Calculated properties

Task: estimate the transition-state theory on optB88-vdW//r2SCAN+rVV10 (no better than guessing on published processes) result for the initial uptake of bis(cyclopentadienyl)dihydridomolybdenum after the inhibitor acetylacetone (enol) (100 Pa; a layer with a one-molecule gap in each cell wherever it stays) on bare (100) face of TiN vs. amorphous SiO<sub>2</sub> with 4.1 OH per nm² (precursor pressure of 10 Pa) (remark: r2SCAN+rVV10 missed its lab check on sticking probabilities; first steps on ideal surfaces, not a film's selectivity; one patch of a glass that a learned potential made; the limits are for a further step that takes 1 s or no time; the slab has a lower form; this approach missed its lab check on selectivity; uptake on SiO2 may be too high; uptake on TiN(100) may be too low).
Answer: lower limit of log10 of the uptake rate on TiN(100) over that on SiO2 (150 °C) -42.3, lower limit of log10 of the uptake rate on TiN(100) over that on SiO2 (250 °C) -34.0, lower limit of log10 of the uptake rate on TiN(100) over that on SiO2 (350 °C) -26.9, upper limit of log10 of the uptake rate on TiN(100) over that on SiO2 (150 °C) -31.5, upper limit of log10 of the uptake rate on TiN(100) over that on SiO2 (250 °C) -25.5 and upper limit of log10 of the uptake rate on TiN(100) over that on SiO2 (350 °C) -21.5